1. trigonal ScAlN₂ (space group P3m1): DFT (r2SCAN) unit-cell parameter a 3.322 Å, c lattice constant 5.167 Å, density 3.361 g cm⁻³, mean nearest-neighbour distance 1.939 Å, shortest Al nearest-neighbour distance 1.876 Å, first-shell Al bond distance (max.) 1.981 Å